Calculated properties

[RPBE on r2SCAN geometries] wz-ZnO(10-10) surface, modified from bare by replacing O with 2 F (0.7 nm⁻²), recoil ejection of Zn from the surface, kick along the outward normal to the Zn atom, which has 2 Zn-O and 2 Zn-F bonds to the surface and lies 1.36 Å below the highest atom, 1.34 nm² cell at 0 K (remark: not checked against measurements): unrelaxed removal energy of neutral Zn (all atoms fixed) = 5.64 eV
[DD-r2SCAN] wurtzite aluminium nitride, O substituting for N neighboring Zr substituting for Al (ON–ZrAl), in its lowest form at each charge (remark: not checked against measurements): P_min (q = -1, E_F at VBM), lowest principal value of the elastic dipole tensor P_ij (P > 0 for expansion) = 10.0 eV, middle of the three eigenvalues of the elastic dipole P, charge state q = -1, Fermi level pinned at the VBM, P > 0 for expansion = 22.9 eV, highest elastic dipole principal value for the defect with charge -1, Fermi level at the top of the valence band (expansion positive) = 24.4 eV
[transition-state theory with Eckart tunneling on r2SCAN-D4//ωB97X-D3(BJ)] the gas-phase addition VOCl3 + Si2H6 → V(SiH3O)(SiH3)Cl3 (remark: not checked against measurements; may be far slower at low pressure): common logarithm of the high-pressure limiting rate coefficient in cm³ molecule⁻¹ s⁻¹ at 100 °C = -32.1, common logarithm of the high-pressure limiting rate coefficient in cm³ molecule⁻¹ s⁻¹ at 200 °C = -28.5, common logarithm of the high-pressure limiting rate coefficient in cm³ molecule⁻¹ s⁻¹ at 300 °C = -26.1, common logarithm of the high-pressure limiting rate coefficient in cm³ molecule⁻¹ s⁻¹ at 400 °C = -24.4
[r2SCAN+rVV10] B1 MgO with 1 of its Mg atoms replaced by Ge and 1 Mg site left vacant, in 16 formula units, lowest arrangement found, stress-free, space group I4/mmm (remark: not checked against measurements): mean distance between magnesium and its coordinating neighbours = 2.087 Å, minimum bond length around Mg = 1.964 Å, ECN of Mg = 5.9, maximum atomic displacement of Mg relative to its ideal position = 0.09 Å, mean distance between germanium and its coordinating neighbours = 1.919 Å, minimum bond length around Ge = 1.859 Å
[TASK] N on O's site near the interface of SiO2 on Si3N4, 0.3 Å into the amorphous Si3N4 from interface 2, at a site bonded to 2 Si (remark: one site in one model; one charge is only metastable; the glass itself may hold the carrier; the same calculation in HSE06 missed its lab check): +1/0 CTL referenced to the VBM of amorphous Si3N4 = -0.41 eV
[binary-encounter-Bethe (BEB) theory on G0W0 levels//ωB97X-D3(BJ)] gaseous RuBr, name: ruthenium monobromide (remark: not checked against measurements): rate coefficient for ionization by electron impact (Maxwell–Boltzmann distribution, k_BT_e = 2 eV) = 9e-16 m³/s, rate coefficient for ionization by electron impact (Maxwell–Boltzmann distribution, k_BT_e = 3 eV) = 5.5e-15 m³/s, rate coefficient for ionization by electron impact (Maxwell–Boltzmann distribution, k_BT_e = 5 eV) = 2.7e-14 m³/s, rate coefficient for ionization by electron impact (Maxwell–Boltzmann distribution, k_BT_e = 10 eV) = 1.1e-13 m³/s
[PBEsol] (101) surface of α-cristobalite SiO2 with 4.9 Q³ silanols/nm², band of the Mo-O stretch of O bonded to Mo (mixed with the Si-O stretch of O bonded to Mo and Si; the lower in wavenumber of 2 such; one mode per cell) at the reacting site after the step O-MoOCl3* + H → O-MoOCl2* + HCl (earlier: MoOCl4 binds at O-H and loses Cl as HCl), 1.6 nm² cell (remark: not checked against measurements; the product may have lower forms): IR band intensity per simulation cell (electric field along the surface normal) = 370 km/mol
[HSE06] rhombohedral lanthanum aluminum oxide (space group R-3c), N substituting for O neighboring an O vacancy defect (NO–VO), in its lowest form at each charge (remark: rough, as the host's stress is far from linear; not checked against measurements): P_min (q = -1, E_F at VBM), lowest principal value of the elastic dipole tensor P_ij (P > 0 for expansion) = -4.0 eV, middle of the three eigenvalues of the elastic dipole P, charge state q = -1, Fermi level pinned at the VBM, P > 0 for expansion = 3.9 eV, highest elastic dipole principal value for the defect with charge -1, Fermi level at the top of the valence band (expansion positive) = 5.6 eV